We ran DFT-PBEsol on Pb1 S3 Sn2 (space group P-3m1) (remark: without LO-TO splitting) and found that its highest zone-center phonon frequency is 233 cm-1.

When N2 Pb1 Zr1 (space group I-42d) is calculated with PET-MAD-S 1.6 (machine-learned potential) (remark: without LO-TO splitting), the highest zone-center phonon frequency is 762 cm-1.